r2SCAN+rVV10 predicts that the reaction GeCl2(g) + Cl* → GeCl3* (insertion in a surface bond) at a surface Si atom on chlorine-terminated Si(111) surface (lateral cell size 1.15 nm²) (remark: not checked against measurements) has a forward barrier from the adsorbed state of 1.45 eV, a saddle-point energy relative to the reactant asymptote of 1.13 eV, an Ea (reverse) of 0.73 eV and an overall activation energy (maximum energy increase from any state to any later state) of 1.45 eV.

r2SCAN+rVV10 predicts that the reaction O-[C3H9Si]* + Ir(acac)3 → O-Ir(acac)2* + [C3H9Si]acac (Ir(acac)3 = tris(acetylacetonato)iridium) at a full inhibitor layer of (dimethylamino)trimethylsilane (bound by SiMe3(NMe2) + H* → SiC3H9* + C2H7N; 2.8 per nm²) on amorphous SiO2 with 4.1 OH per nm² (1.45 nm² cell) (remark: not checked against measurements; crowded by its periodic images; from a constrained structure, not a true saddle; one patch of a glass that a learned potential made; the slab has a lower form) has an activation energy Ea referenced to the adsorbed state of 5.01 eV.

PBE0-D3(BJ) on r2SCAN+rVV10 geometries gives the reaction Si-O + NH3 → Si-NH2 + H-O of one molecule with one Si-O bond in SiOCN glass (H atomic fraction 11%, model stoichiometry Si40O40N18C10H14) (at the bond giving the lowest saddle point located) (remark: barely checked against measurements; the glass is a bond-switching model; probably about 0.2 eV too low, to judge by coupled cluster on molecules) an Ea (from the molecule's lowest state next to the bond) of 0.98 eV.

optB88-vdW//r2SCAN+rVV10 gives the reaction APTES → C9H22NO3Si* + H* (by N-H scission, opening one of the surface's Si-N bonds; APTES = (3-aminopropyl)triethoxysilane) on amorphous Si3N4 with 4.3 NH2 and 4.3 NH per nm² (1.16 nm² cell) (remark: r2SCAN+rVV10 missed its lab check on barriers; crowded by its periodic images; its edge-sharing tetrahedra may be unusually reactive; one patch of a glass that a learned potential made; the slab has a lower form) an activation energy Ea referenced to the adsorbed state of 1.36 eV and a ΔE‡ relative to the separated reactants of -0.20 eV.